Simulation summary

| Formula | Space group | Case | Functional | Dilatation at 1% applied strain in tension [%] | Dilatation at 2.5% applied strain in tension [%] | Dilatation at 5% applied strain in tension [%] | Dilatation at 7.5% applied strain in tension [%] | Dilatation at 10% applied strain in tension [%] | Dilatation at 12.5% applied strain in tension [%] |
|---|---|---|---|---|---|---|---|---|---|
| Mo | Im-3m | ordered alloy with Be on 1 of 16 Mo sites, neutral Mo15Be cell of symmetry Pm-3m, in tension along [100], other stresses relaxed | r²SCAN | 0.5 | 1.1 | 2.3 | 3.2 | 4.1 | 4.7 |